{"formula": "reaction Mo(C6H6)(CO)3(g) + 3/2 (CH3)2NNH2(g) → Mo(s) + C6H6(g) + 3/2 HN(CH3)2(g) + 3/2 CO2(g) + 3/2 HCN(g)", "xc": "optB88-vdW//rev-vdW-DF2", "remark": "this method missed its lab check, putting depositions too far uphill", "electronic contribution to the reaction energy [eV]": -0.41, "ΔrG at 200 °C, pi = 1 bar for every gas [eV]": -2.61, "ΔrG at 300 °C, pi = 1 bar for every gas [eV]": -3.04, "ΔrG at 400 °C, pi = 1 bar for every gas [eV]": -3.46}
{"formula": "Ga2O3 (amorphous)", "case": "O atom (neighbours Ga at 1.86 Å (which has 4 O), Ga at 1.89 Å (5 O), Ga at 2.09 Å (5 O)), pristine, quenched model 3, 1 eV broadening, energies calibrated against the measured ZnO peak", "xc": "r2SCAN with half a core hole", "remark": "such values missed their lab check; a learned potential made the glass", "photon energy at which the O K-edge absorption cross section first reaches 0.25 Mb [eV]": 532.69, "centroid energy of the O K-edge absorption spectrum between 528 and 548 eV [eV]": 538.98, "O K-edge XANES peak energy (peak 1 of 2) [eV]": 534.5, "O K-edge absorption peak energy (2nd of 2 peaks) [eV]": 538.0}
{"formula": "hydroxylated monoclinic HfO2(-111) surface (2.3 terminal OH/nm², 2.3 bridging OH/nm²)", "case": "O atom (in C12H27HfO3; bonded to C and Hf, and to Hf of the surface; one of 2 alike) of the adsorbed product of the step O-H* + Hf(OtBu)4 → O-Hf(OtBu)3* + tBuOH, surface concentration Γ = 0.76 nm⁻²", "xc": "r2SCAN+rVV10", "remark": "the product may have lower forms", "O-C bond distance [Å]": 1.46, "O-Hf bond distance [Å]": 2.08, "d(O–Hf_surf) [Å]": 2.38, "vertical offset Δz from the highest non-H atom of the pre-adsorption surface [Å]": 0.6}
{"formula": "Si(100) 2×1 with both atoms of every dimer bearing one H", "case": "etch step (*Si)SiF3 + HCl(g) → *SiH + SiClF3(g) (HCl breaking the last Si-Si back bond; once the site has reacted with 2 HF), 1.18 nm² surface cell", "xc": "ωB97M-V//r2SCAN+rVV10 with a CCSD(T) cluster correction", "remark": "not checked against measurements; other bonds change too", "E(adsorbed products) − E(separated reactants) [eV]": -0.37}
{"formula": "gas-phase ion-pair formation e⁻ + InCl3(NHMe2) → InCl2(NHMe2)⁺ + Cl⁻ + e⁻", "xc": "B2GP-PLYP-D3(BJ)//ωB97X-D3(BJ)", "remark": "not checked against measurements", "0 K thermochemical limit for the reaction [eV]": 7.27}
{"formula": "methylated amorphous SiO2 with 2.8 Si-CH3/nm² and 1.4 OH/nm² (model of SiOCH)", "case": "reaction OH* + HCOOH → O2CH* + H2O, at a gas pressure of 10 Pa, in a 1.45 nm² simulation cell", "xc": "transition-state theory on optB88-vdW//r2SCAN+rVV10", "remark": "r2SCAN+rVV10 missed its lab check on sticking probabilities; one patch of a glass that a learned potential made; the saddle covers only part of the step; the slab may have a lower form", "base-10 logarithm of the per-site net rate in s⁻¹ at 150 °C, assuming no competing reactions": -3.1, "base-10 logarithm of the per-site net rate in s⁻¹ at 250 °C, assuming no competing reactions": -2.7, "base-10 logarithm of the per-site net rate in s⁻¹ at 350 °C, assuming no competing reactions": -2.4, "base-10 logarithm of the per-site net rate in s⁻¹ at 450 °C, assuming no competing reactions": -2.1}
{"formula": "amorphous InGaZnO4 of low density (5.53 g/cm³)", "case": "Zn atom (with a share of the trapped electrons; neighbours O at 1.88 and 2.10 Å; nearest metal Ga at 2.50 Å; 1.52 Å from the defect) at an O vacancy (charge 0; the missing O was bonded to 2 In, 1 Ga and 1 Zn; nearest metals Zn at 1.5 Å, Ga at 1.6 Å, In at 2.3 Å, In at 2.6 Å and Zn at 3.8 Å)", "xc": "r²SCAN", "remark": "not checked against measurements; a learned potential made the glass; with the core hole its sign may differ", "initial-state Zn 1s core-level binding energy shift relative to the Zn average in the defect-free film [eV]": 1.26, "Zn 1s binding energy shift in the initial-state approximation, relative to the same atom without the defect [eV]": 0.21}
{"formula": "orthorhombic TiSi", "sg": "Pnma, no. 62", "case": "unsupported 0.73-nm-thick nanosheet with (010) faces, made, [100] transport, 4 ML slab, 300 K", "xc": "PBEsol on rescaled r2SCAN geometries", "remark": "not checked against measurements", "G_ball/W (ΔEF = -0.2 eV) [G₀/nm]": 3.72, "G_ball/W (ΔEF = -0.1 eV) [G₀/nm]": 3.23, "G_ball/W (ΔEF = +0.1 eV) [G₀/nm]": 2.97, "G_ball/W (ΔEF = +0.2 eV) [G₀/nm]": 3.11}
{"formula": "the aqueous equilibrium [NiCl3(H2O)3]⁻ ⇌ [NiCl3(OH)(H2O)2]²⁻ + H⁺", "xc": "ωB97M-V/SMD//B3LYP-D4 with 12 explicit outer waters", "remark": "this method missed its lab check; the method's mean absolute error on like measurements is 1.6 log units; a species may have a lower form", "acid ionization constant (pK_a) at 25 °C": 11.9, "ΔG°_rxn(25 °C) [kJ mol⁻¹]": 67.8}
{"formula": "cubic AlAs", "sg": "F-43m, no. 216", "case": "(111) coherent twin boundary, rotation twin, 2% biaxial tensile strain in the plane, repeat distance 36 Å", "xc": "HSE06 on r2SCAN geometries", "remark": "not checked against measurements; a shift away from the gap comes only from the repetition", "calculated band gap reduction [eV]": -0.044, "valence band maximum relative to that of the perfect crystal [eV]": -0.001, "conduction band minimum relative to that of the pristine bulk [eV]": 0.043}
{"formula": "non-crystalline In-Zn oxide of metal composition In:Zn = 1:3", "case": "In atom (bonded to 5 O; 3.93 Å from the defect) at an O vacancy (charge +2; the missing O was bonded to 2 In and 2 Zn; nearest metals In at 2.2 Å, Zn at 2.5 Å, Zn at 2.5 Å, In at 2.7 Å and In at 3.2 Å)", "xc": "HSE06 on r2SCAN geometries", "remark": "such values missed their lab check, which had only other elements; a learned potential made the glass", "¹¹⁵In C_Q [MHz]": -194}
{"formula": "lutetium-doped Al0.67Sc0.33N, hexagonal BN-like polymorph with planarity enforced, 8.33% cation-site doping", "case": "zero stress, one Al28Sc16Lu4N48 special quasirandom structure (SQS)", "xc": "HSE06 on r2SCAN+rVV10 geometries", "remark": "not checked against measurements", "relative energy with respect to the wurtzite phase [meV per formula unit]": 73.7}